First-principles data

- gaseous ZrCl⁺, triplet, cation of: zirconium monochloride: PBE0-D3(BJ)//ωB97X-D3(BJ) (remark: the singlet is spin-contaminated, so the true gap is probably about twice this) E(singlet) − E(triplet) 0.22 eV
- gaseous FeCp(SiH3)(CO), name: carbonyl(cyclopentadienyl)(silyl)iron: r²SCAN-D4//ωB97X-D3(BJ) (remark: the singlet is spin-contaminated, so the true gap may differ much) E(singlet) − E(triplet) 0.22 eV
- gaseous Ti(OEt)2, name: diethoxotitanium: r²SCAN-D4//ωB97X-D3(BJ) (remark: the singlet is spin-contaminated, so the true gap is probably about twice this) E(singlet) − E(triplet) 0.42 eV
- gaseous Ti(OtBu)⁺, triplet, rearranged, cation of: (tert-butoxo)titanium: PBE0-D3(BJ)//ωB97X-D3(BJ) (remark: the singlet is spin-contaminated, so the true gap is probably about twice this) E(singlet) − E(triplet) 0.40 eV
- gaseous Se(SiH3)⁺, triplet, cation of: (silyl)selenium: ωB97M-V//ωB97X-D3(BJ) (remark: the singlet is spin-contaminated, so the true gap is probably about twice this) E(singlet) − E(triplet) 0.40 eV
- gaseous IrOCl2⁻, triplet, anion of: dichlorooxoiridium: B2GP-PLYP-D3(BJ)//ωB97X-D3(BJ) (remark: the singlet is spin-contaminated, so the true gap is probably about twice this) E(singlet) − E(triplet) 0.22 eV
- gaseous VO(OH)2⁻, triplet, anion of: dihydroxooxovanadium: B2GP-PLYP-D3(BJ)//ωB97X-D3(BJ) (remark: the singlet is spin-contaminated, so the true gap may differ much) E(singlet) − E(triplet) 0.27 eV
- gaseous WOI⁻, triplet, anion of: iodooxotungsten: PBE0-D3(BJ)//ωB97X-D3(BJ) (remark: the singlet is spin-contaminated, so the true gap is probably about twice this; a ground state's spin is unsure) E(singlet) − E(triplet) 0.27 eV
- gaseous AsS⁻, triplet, anion of: arsenic monosulfide: r²SCAN-D4//ωB97X-D3(BJ) (remark: the singlet is spin-contaminated, so the true gap is probably about twice this) E(singlet) − E(triplet) 0.22 eV
- gaseous RuH3⁺, triplet, rearranged, cation of: ruthenium trihydride: ωB97M-V//ωB97X-D3(BJ) (remark: the singlet is spin-contaminated, so the true gap is probably about twice this) E(singlet) − E(triplet) 0.28 eV
- gaseous WF5⁻, triplet, anion of: tungsten pentafluoride: r²SCAN-D4//ωB97X-D3(BJ) (remark: the singlet is spin-contaminated, so the true gap is probably about twice this) E(singlet) − E(triplet) 0.16 eV
- gaseous Ni(NH2)2, name: diamidonickel: B2GP-PLYP-D3(BJ)//ωB97X-D3(BJ) (remark: the singlet is spin-contaminated, so the true gap may differ much) E(singlet) − E(triplet) 0.43 eV